First-principles data

Formula & Space group & Functional & Compression modulus [GPa] \\
\hline
Gd2Ni2Si5Ge & Amm2 & PET-OMat-S (machine-learned potential) & 105 \\
rhombohedral BaPdBi$_{2}$O$_{6}$ & R3 & SevenNet-l3i5 (machine-learned potential) & 65 \\
SrIrGe2 & R-3m & PET-OMAD-S (machine-learned potential) & 79 \\
tetragonal Ba$_{2}$SeH$_{2}$ & I4/mmm & DFT-PBEsol & 38 \\
trigonal Zn$_{4}$S$_{3}$Te & P3m1 & PET-OMAD-S (machine-learned potential) & 67 \\
cubic LiMgHgBi & F-43m & DFT-PBEsol & 43 \\
tetragonal Cs$_{2}$Li$_{2}$SSe & P4mm & PET-OMat-S (machine-learned potential) & 17 \\
monoclinic Sn$_{2}$Bi$_{2}$S$_{5}$ & Cm & DFT-PBEsol & 40 \\
ZnHfO3 & R3c & PET-OMAD-S+D3(BJ) (machine-learned potential) & 186 \\
rhombohedral Sn$_{2}$ZrSe$_{6}$ & R-3 & rVV10 & 34 \\
orthorhombic LaRuRh & Imma & PET-OMat-S (machine-learned potential) & 133 \\
tetragonal Au$_{2}$Ni$_{2}$SnSb & I4mm & DFT-PBEsol & 123 \\
monoclinic Ag$_{3}$InGa$_{2}$O$_{6}$ & C2/m & DFT (r2SCAN) & 147 \\
SrCaZnGa & Amm2 & DFT-PBEsol & 31 \\
orthorhombic Ca$_{2}$MgBiAs & Cmc2$_{1}$ & DFT (r2SCAN) & 41 \\
monoclinic Ag$_{2}$Sb & C2/c & DFT (r2SCAN) & 74 \\
tetragonal SrMgIn$_{2}$Al & I-4m2 & DFT-PBEsol & 45 \\
Ti2N2O & Cmc21 & DFT-PBEsol & 103 \\
rhombohedral Mg$_{4}$ZnS$_{5}$ & R3m & DFT-PBEsol & 61 \\
tetragonal Ti$_{2}$InZn & P4/mmm & DFT-PBEsol & 115 \\
tetragonal SrCu$_{2}$SiS$_{4}$ & I-42m & DFT-PBEsol & 66 \\
tetragonal LiLaCoAl$_{2}$ & P4/mmm & DFT-PBEsol & 73 \\
tetragonal MgGa$_{2}$S$_{4}$ & P-42m & PBEsol+D3 & 51 \\
tetragonal Al$_{4}$PAs$_{3}$ & I-42m & PET-OMAD-S (machine-learned potential) & 71 \\